Formula & Space group & System & Method & Remark & Result \\
\hline
CsHf$_6$C$_2$N$_4$F$_{21}$ & C2/m, no. 12 & - & r2SCANh & - & calculated bandgap 4.79 eV \\
tetragonal HfTi₅GaBiH₂ & P4/mmm, No. 123 & (001)-oriented surface & DFT (PBEsol) & - & surface energy 1.40 J/m^2 \\
NiCu$_3$O$_4$ & C2/m, no. 12 & - & r2SCAN+U & - & bulk modulus 168 GPa \\
Ga$_2$ZnIr & P4$_2$nm, no. 102 & temperature: 600, bands: hse06, carriers: holes, doping: 19 & AMSET without the carriers' screening of phonons (r2SCAN's bands fitted to HSE06's, with spin-orbit coupling) & - & AMSET hole drift mobility at T = 600 K 72 cm²/Vs; μ$_h$ (AMSET, 600 K, second-best axis) 32 cm²/Vs; relative contribution of polar optical phonons to hole scattering in the pure crystal at 600 K 97 %; Fröhlich scattering rate for holes in the pristine material at 600 K 59.8 per ps; μ$_h$ (p = 10¹⁹ cm⁻³, 600 K, AMSET) 67 cm²/Vs; p-type conductivity at p = 10¹⁹ cm⁻³ and 600 K (AMSET) 109 S/cm \\
PaThGeTe & P4/nmm, no. 129 & - & DFT (r2SCAN) & - & E$_{form}$ -0.71 eV per atom \\
PrFeN2 & Cmcm & double counting: following, bands: pbesol, kelvin: 600, wavelength: 633 & PBEsol+DMFT at 600 K with a U on the anions, paramagnetic, from the conductivity under 0.5 eV & as a metal, which may be false & plasma energy from the DMFT conductivity integrated up to 0.5 eV 1.40 eV \\
Sc$_3$SiB$_5$ & P$\bar{6}$2m, no. 189 & spin-orbit: if heavy & DFT (r2SCAN) & - & lowest principal value of ρ$_e$-ph at 300 K from r2SCAN with any correction for spin-orbit interaction 9.17 μΩ cm; r2SCAN electrical resistivity anisotropy ratio (max/min, including any SOC correction) 1.84; electron-phonon resistivity at 77 K in the Ziman approximation 0.38 μΩ cm; temperature coefficient of the phonon-limited resistivity at 300 K (r2SCAN, with any spin-orbit correction) 0.517 % per K; τ$_{Drude}$ (300 K, r2SCAN, SOC-corrected where applicable) 19.0 fs; plasma frequency (r2SCAN, with any SOC correction) 4.89 eV \\
GaAu$_4$Pt$_2$ & Cmmm, no. 65 & - & DFT (r2SCAN) & - & transport spin polarisation P$_t$ (negative for minority spin) 0.00 %; minimum directional plasma frequency 2.52 eV; free-carrier plasma frequency along the direction where it is highest 4.69 eV; ρ × λ 22.6 10⁻¹⁶ Ω m²; (ρλ)_min (best transport axis) 15.2 10⁻¹⁶ Ω m²; ρλ along the worst axis 46.7 10⁻¹⁶ Ω m² \\
InCd & P4/mmm, no. 123 & - & r2SCAN+rVV10 & - & crystal density 8.08 g/cm^3; energy above the convex hull of competing phases 35 meV atom⁻¹; energy of cohesion 1.95 eV per atom; DOS at the Fermi level 0.40 per eV per atom \\
half-Heusler PtLuSb & - & temperature: 300, bands: hse06, doping: 19 & Boltzmann transport at a constant relaxation time (r2SCAN's bands fitted to HSE06's, with spin-orbit coupling) & - & p-type Seebeck coefficient S (10¹⁹ cm⁻³, 300 K, CRTA) 159 μV/K; conductivity effective mass m*$_c$ for 10¹⁹ cm⁻³ p-type doping at 300 K 0.21 mₑ; N$_v$*K* (p-type, 10¹⁹ cm⁻³, 300 K) 1.8; maximum p-type power factor at 300 K (τ = 10 fs) 3.4 μW/(cm K²); p-type PF_max (best axis, 300 K, τ = 10 fs) 3.4 μW/(cm K²); peak σS² along the most favourable axis relative to σS² along the least favourable axis at equal p-type doping (300 K) 1.0 \\
AlBe$_2$Ir & Fm$\bar{3}$m, no. 225 & (331) facet & DFT (PBEsol) & - & work function φ 4.57 eV \\
CaB$_2$O$_4$(I) & - & - & DFT (r2SCAN) & - & calculated smallest direct band-gap energy E$_g$,dir 6.16 eV \\
ErWB4 & Cmmm & - & DFT (r2SCAN) & - & shear modulus of elasticity 206 GPa; Young's modulus (Y) 479 GPa \\
Hg$_3$MgAs$_{16}$ & P$\bar{1}$, no. 2 & - & phonons at Γ and the response to a field (r2SCAN) & - & low-frequency dielectric constant used as input to AMSET 21.3; effective polar optical phonon energy ħω_po 8 meV \\
Pa$_2$AgNaN$_4$ & P$\bar{3}$m1, no. 164 & - & HSE06, of the electrons alone, at long wavelengths & - & birefringence 0.498; optical refractive index 2.536 \\
Hg2Cd(AsF6)F & P31c & - & r2SCAN+rVV10 & - & E$_{form}$ -1.86 eV per atom \\